{"formula": "a-InGaZnO4 cooled at a rate of 3 × 10¹² K/s", "case": "O atom (bonded to 1 In and 2 Ga; 3.75 Å from the defect) at an O vacancy (charge +2; the missing O was bonded to 1 Ga and 2 Zn; nearest metals Ga at 2.0 Å, Zn at 2.1 Å, Zn at 2.7 Å, Ga at 3.1 Å and Ga at 3.1 Å)", "xc": "HSE06 on r2SCAN geometries", "remark": "such values missed their lab check; a learned potential made the glass; the structure isn't a minimum in HSE06; includes a lasting rearrangement of the glass", "quadrupole coupling C_Q of ¹⁷O [MHz]": 4.49}
{"formula": "amorphous In-Ga-Zn oxide (In:Ga:Zn = 2:1:1)", "case": "O atom (bonded to 4 In; 3.00 Å from the defect) at an O vacancy holding one H (charge +1; as H on metal; the missing O was bonded to 3 In and 1 Zn; nearest metals In at 1.9 Å, In at 2.5 Å, Zn at 2.6 Å, In at 2.7 Å and In at 3.3 Å)", "xc": "r2SCAN", "remark": "such values missed their lab check; a learned potential made the glass; includes a lasting rearrangement of the glass", "quadrupole coupling C_Q of ¹⁷O [MHz]": -2.74, "field-gradient asymmetry η": 0.54}
{"formula": "amorphous multicomponent oxide with In, Ga and Zn cations in a mole ratio of 4:2:3", "case": "O atom (bonded to 3 In; 2.37 Å from the defect) at interstitial H (charge +1; as a hydroxyl; nearest metals In at 2.6 Å, In at 2.7 Å, Zn at 2.9 Å, In at 3.2 Å and In at 3.3 Å)", "xc": "LAK on r2SCAN geometries", "remark": "such values missed their lab check; a learned potential made the glass", "quadrupole coupling C_Q of ¹⁷O [MHz]": 3.06}
{"formula": "amorphous In-Ga-Zn oxide (In:Ga:Zn = 4:1:1)", "case": "O atom (bonded to 3 In; 3.01 Å from the defect) at an O vacancy holding two H (charge +2; as one H on metal and a hydroxyl; the missing O was bonded to 4 In; nearest metals In at 2.1 Å, In at 2.2 Å, In at 2.3 Å, In at 2.7 Å and In at 3.6 Å)", "xc": "LAK on r2SCAN geometries", "remark": "such values missed their lab check; a learned potential made the glass; includes a lasting rearrangement of the glass", "quadrupole coupling C_Q of ¹⁷O [MHz]": 5.56}
{"formula": "amorphous multicomponent oxide with In, Ga and Zn cations in a mole ratio of 1:3:2", "case": "O atom (bonded to 1 Ga and 3 Zn; 3.85 Å from the defect) at interstitial H (charge +1; as a hydroxyl; nearest metals Ga at 2.3 Å, Zn at 2.4 Å, Ga at 3.3 Å, Zn at 3.3 Å and Zn at 3.4 Å)", "xc": "HSE06 on r2SCAN geometries", "remark": "such values missed their lab check; a learned potential made the glass; the sign means little, as η is near 1", "quadrupole coupling C_Q of ¹⁷O [MHz]": -2.11}
{"formula": "amorphous multicomponent oxide with In, Ga and Zn cations in a mole ratio of 2:1:2", "case": "O atom (bonded to 1 In, 1 Ga and 1 Zn; 2.98 Å from the defect) at an O vacancy holding one H (charge +1; as H on metal; the missing O was bonded to 1 In, 1 Ga and 2 Zn; nearest metals Zn at 2.0 Å, Zn at 2.0 Å, Ga at 2.2 Å, In at 2.9 Å and Zn at 3.1 Å)", "xc": "HSE06 on r2SCAN geometries", "remark": "such values missed their lab check; a learned potential made the glass; includes a lasting rearrangement of the glass", "quadrupole coupling C_Q of ¹⁷O [MHz]": 5.24}
{"formula": "amorphous indium gallium oxide with an atomic In:Ga ratio of 1:5", "case": "O atom (bonded to 3 Ga; 3.99 Å from the defect) at an O vacancy (charge 0; the missing O was bonded to 3 Ga; nearest metals Ga at 1.5 Å, Ga at 1.6 Å, Ga at 2.2 Å, Ga at 3.5 Å and Ga at 3.9 Å)", "xc": "LAK on r2SCAN geometries", "remark": "such values missed their lab check; a learned potential made the glass", "quadrupole coupling C_Q of ¹⁷O [MHz]": 4.67}
{"formula": "amorphous multicomponent oxide with In, Ga and Zn cations in a mole ratio of 3:1:1", "case": "O atom (bonded to 2 In and 2 Zn; 2.77 Å from the defect) at interstitial H (charge -1; as H on metal; nearest metals Zn at 1.7 Å, In at 1.9 Å, In at 3.0 Å, In at 3.3 Å and Ga at 3.4 Å)", "xc": "LAK on r2SCAN geometries", "remark": "such values missed their lab check; a learned potential made the glass; usually not the lowest form at this charge; the sign means little, as η is near 1", "quadrupole coupling C_Q of ¹⁷O [MHz]": -1.54}
{"formula": "amorphous multicomponent oxide with In, Ga and Zn cations in a mole ratio of 2:2:1", "case": "O atom (bonded to 2 In and 1 Ga at 1.84 to 2.30 Å), defect-free, quenched sample 1", "xc": "LAK on r2SCAN geometries", "remark": "such values missed their lab check; a learned potential made the glass", "quadrupole coupling C_Q of ¹⁷O [MHz]": 4.86}
{"formula": "amorphous multicomponent oxide with In, Ga and Zn cations in a mole ratio of 1:1:4", "case": "O atom (bonded to 2 In, 1 Ga and 1 Zn; 3.99 Å from the defect) at an O vacancy holding one H (charge +1; as H on metal; the missing O was bonded to 1 In and 3 Zn; nearest metals Zn at 1.9 Å, Zn at 1.9 Å, Zn at 1.9 Å, In at 2.4 Å and Zn at 3.4 Å)", "xc": "LAK on r2SCAN geometries", "remark": "such values missed their lab check; a learned potential made the glass", "quadrupole coupling C_Q of ¹⁷O [MHz]": 1.70}
{"formula": "amorphous indium gallium oxide with an atomic In:Ga ratio of 1:1", "case": "O atom (bonded to 3 Ga; 2.87 Å from the defect) at an O vacancy holding one H (charge +1; as H on metal; the missing O was bonded to 2 In and 1 Ga; nearest metals Ga at 1.7 Å, In at 2.1 Å, In at 2.8 Å, Ga at 3.1 Å and Ga at 3.2 Å)", "xc": "HSE06 on r2SCAN geometries", "remark": "such values missed their lab check; a learned potential made the glass", "quadrupole coupling C_Q of ¹⁷O [MHz]": 5.61}
{"formula": "amorphous multicomponent oxide with In, Ga and Zn cations in a mole ratio of 1:1:2", "case": "O atom (bonded to 1 Ga and 2 Zn at 1.80 to 2.03 Å), defect-free, quenched sample 5", "xc": "LAK on r2SCAN geometries", "remark": "such values missed their lab check; a learned potential made the glass", "quadrupole coupling C_Q of ¹⁷O [MHz]": 4.24}
{"formula": "amorphous multicomponent oxide with In, Ga and Zn cations in a mole ratio of 3:1:2", "case": "O atom (bonded to 3 In and 1 Zn; 3.76 Å from the defect) at an O vacancy holding one H (charge +1; as H on metal; the missing O was bonded to 2 In and 1 Ga; nearest metals Ga at 1.8 Å, In at 2.2 Å, In at 2.4 Å, Ga at 3.4 Å and Zn at 3.5 Å)", "xc": "HSE06 on r2SCAN geometries", "remark": "such values missed their lab check; a learned potential made the glass; the sign means little, as η is near 1", "quadrupole coupling C_Q of ¹⁷O [MHz]": -1.53}
{"formula": "amorphous indium zinc oxide with an atomic In:Zn ratio of 1:1", "case": "O atom (bonded to 1 In and 3 Zn; to 1 In and 2 Zn without the defect; 3.02 Å from the defect) at an O vacancy (charge 0; the missing O was bonded to 3 In and 1 Zn; nearest metals In at 2.0 Å, In at 2.4 Å, Zn at 2.6 Å, In at 2.8 Å and Zn at 3.4 Å)", "xc": "LAK on r2SCAN geometries", "remark": "such values missed their lab check; a learned potential made the glass", "quadrupole coupling C_Q of ¹⁷O [MHz]": -2.03}
{"formula": "amorphous In-Ga-Zn oxide (In:Ga:Zn = 5:1:3)", "case": "O atom (neighbours Ga at 1.83 Å (which has 4 O), Zn at 1.95 Å (4 O), In at 2.04 Å (6 O); 2.49 Å from the defect) at interstitial H (charge -1; as H on metal; nearest metals Zn at 1.6 Å, Zn at 1.7 Å, Zn at 2.9 Å, In at 2.9 Å and Ga at 3.0 Å)", "xc": "HSE06 on r2SCAN geometries", "remark": "such values missed their lab check; a learned potential made the glass; usually not the lowest form at this charge", "quadrupole coupling C_Q of ¹⁷O [MHz]": 5.95, "field-gradient asymmetry η": 0.60}